Simulation summary

Formula & Space group & Functional & Remark & Result \\
\hline
TlPrS$_2$ & #166 & a search for surface states (r2SCAN+rVV10) & 4f levels left out & semilocal-DFT surface bandgap 1.73 eV \\
cubic double perovskite Sr$_2$AlSbO$_6$ & - & r2SCAN+rVV10 & - & bulk modulus B 182 GPa \\